DFT results

* Mn6ZnSn (P-6m2), on the lattice of Mn6ZnGe: DFT (PBEsol) average distance from each atom to its closest neighbor 2.407 angstrom, average distance from the Sn site to its 12 nearest neighbors 2.555 angstrom